Computed values

Task: estimate the LAK ΔSCF on r2SCAN geometries result for an O atom (neighbours Ga at 1.92 Å (which has 5 O), Ga at 1.95 Å (3 O), Zn at 2.04 Å (4 O), Ga at 2.14 Å (6 O); 2.47 Å from the defect) at an O vacancy holding two H (charge 0; as two H on metals; the missing O was bonded to 1 In, 1 Ga and 1 Zn; nearest metals Ga at 1.7 Å, Zn at 2.1 Å, In at 2.3 Å, Ga at 3.3 Å and Ga at 3.7 Å) in amorphous In-Ga-Zn oxide (In:Ga:Zn = 1:4:1) (remark: not checked against measurements; a learned potential made the glass).
Answer: core-level O 1s binding-energy shift (relative to its element's mean in the defect-free film) 0.52 eV

Task: estimate the PBEsol result for the band of the rock of CH3 bonded to C (mixed with the rock of CH3 bonded to N; rock of CH2 bonded to C and N; the higher in wavenumber of 2 such; one mode per cell) at the reacting site after the step Hf(NEtMe)4 → Hf(NEtMe)3* + NEtMe* on clean p(2×2)-reconstructed Si(100) surface with asymmetric dimers (supercell cross-section 1.2 nm²) (remark: the product may have lower forms).
Answer: harmonic wavenumber 1202 cm-1